W2NiB2 in Immm, no. 71, (010) slab, film thickness 4.5 Å / r2SCAN / computed electronic band gap: 0.00 eV